When the reaction of adsorbed cyclo[C(CHCH₃)CHCHCHCH] with adsorbed O to adsorbed cyclo[C(CHCH₂)CHCHCHCH] and OH on Rh(100) is calculated with rev-vdW-DF2 (remark: this method missed its lab check; a lower path, on which other bonds change too, may exist), the activation barrier from reactants adsorbed at infinite separation is 0.98 eV.

When the reaction Ir(hfac)* + H* → Ir* + Hhfac* on Ir(100) (Hhfac: hexafluoroacetylacetone (enol), hfac: hexafluoroacetylacetonate) is calculated with r2SCAN+rVV10//rev-vdW-DF2 (remark: the same calculation in rev-vdW-DF2 missed its lab check; only an estimate, as no saddle converged), the activation barrier from reactants adsorbed at infinite separation is 1.54 eV.

When the reaction MoH2Cp2* + O* → MoH2(cyclo[CCHCHCHCH])(Cp)* + OH* on Mo(110) is calculated with RPBE//rev-vdW-DF2 (remark: an adsorbate's ring lies on the surface, and has nearly left its metal), the activation barrier from reactants adsorbed at infinite separation is 1.58 eV.